First-principles data

When monoclinic YAgSe2 in P2/m is calculated with DFT-PBEsol, the mean bond length between the Se site and its 5 nearest neighbours is 2.765 angstrom.